Calculated properties

Q: What does HSE06@PBE give for an orthorhombic ordered Sn₀.₅Si₀.₅O₂(100) slab (Pmn2₁) (7.4 Å thick film)?
A: The valence band maximum below the vacuum level is 7.87 eV.

Q: What does RPBE give for hexagonal ordered Zr₀.₅Ti₀.₅As (P-6m2)?
A: The average DOS within approximately ±0.4 eV of the Fermi level is 0.426 states/eV per atom.

Task: estimate the DFT-r2SCAN result for a sheet of NbS2.
Answer: unit cell dimension a 3.353 angstrom, nearest-neighbor distance averaged over all atoms 2.480 angstrom, thickness between the outermost atoms 3.100 angstrom and mean Nb–neighbor distance (6 nearest neighbors) 2.480 angstrom

Q: What does DFT-PBE give for an orthorhombic ordered Hf₀.₅Zr₀.₅Si(010) slab (Pmc2₁) (15.9 Å thick film)?
A: The theoretical band gap E_g is 0.00 eV.

Task: estimate the PBE+D3(BJ) result for a trigonal ordered Ga₀.₅Al₀.₅P(11-20) slab (P3m1) (5.7 Å thick film) (remark: doubtful: it includes the strain energy of another functional's geometry).
Answer: surface energy per unit area 1.05 J/m²

Task: estimate the WC result for the (101) face of tetragonal barium cobalt arsenide (BaCo₂As₂) (I4/mmm) (7.4 Å thick film).
Answer: electron work function 3.41 eV

Task: estimate the DFT (LDA) result for a phosphorus atom occupying a tellurium lattice site (site 3 of 3) in trigonal ordered GaTe₀.₇₅Se₀.₂₅ (P-3m1) (1 of 18 replaced) (remark: doubtful: it includes the strain energy of another functional's geometry).
Answer: energy of substitution 0.62 eV

Q: What does r²SCAN+D3(BJ) give for monoclinic magnesium zinc oxide (Mg₅ZnO₆) (C2/m) (remark: doubtful: it includes the strain energy of another functional's geometry)?
A: The formation energy is -2.84 eV atom⁻¹.